DFT results

r²SCAN run on Ga₂IrPd (P4/mmm) finished: average Bader volume of Ir = 18.1 Å³, average Bader volume of Pd = 16.6 Å³, average Bader volume of Ga = 11.1 Å³
r²SCAN run on Eu2FeH6 (Fm-3m) finished: average Bader volume of Eu = 18.9 Å³, average Bader volume of Fe = 10.8 Å³, average Bader volume of H = 7.9 Å³
r²SCAN run on BaH₈Mg₂Os (P4₂/mmc) finished: average Bader volume of Ba = 25.6 Å³, average Bader volume of Mg = 5.8 Å³, average Bader volume of Os = 20.4 Å³, average Bader volume of H = 9.4 Å³
r2SCAN+rVV10 run on CuTe₄Y₅ (I4/m) finished: average Bader volume of Y = 17.3 Å³, average Bader volume of Cu = 33.9 Å³, average Bader volume of Te = 40.0 Å³
r2SCAN+rVV10 run on CH₅SeSBr₃ (P1) finished: average Bader volume of C = 10.9 Å³, average Bader volume of H = 5.6 Å³, average Bader volume of Se = 24.9 Å³, average Bader volume of S = 22.8 Å³, average Bader volume of Br = 35.6 Å³
r²SCAN run on Au₆Ba₂La (P6/mmm) finished: average Bader volume of Ba = 25.0 Å³, average Bader volume of La = 23.2 Å³, average Bader volume of Au = 27.8 Å³
r²SCAN run on SSnZr₃ (Pnma) finished: average Bader volume of Zr = 17.4 Å³, average Bader volume of Sn = 30.7 Å³, average Bader volume of S = 20.9 Å³
r²SCAN run on AuCu₂La₈ (C2/m) finished: average Bader volume of La = 29.9 Å³, average Bader volume of Cu = 29.4 Å³, average Bader volume of Au = 37.4 Å³
r²SCAN run on Ni₁₄TiW (P4/mmm) finished: average Bader volume of Ti = 8.7 Å³, average Bader volume of W = 13.2 Å³, average Bader volume of Ni = 11.0 Å³
r²SCAN run on Y3PdSn3Ge2 (P-62m) finished: average Bader volume of Y = 17.0 Å³, average Bader volume of Pd = 21.1 Å³, average Bader volume of Sn = 26.3 Å³, average Bader volume of Ge = 28.0 Å³
r²SCAN run on Ga₂RuTh (P2₁/m) finished: average Bader volume of Th = 22.1 Å³, average Bader volume of Ru = 20.3 Å³, average Bader volume of Ga = 17.2 Å³
r²SCAN run on Al₁₁Re₄ (P1̄) finished: average Bader volume of Re = 37.1 Å³, average Bader volume of Al = 7.0 Å³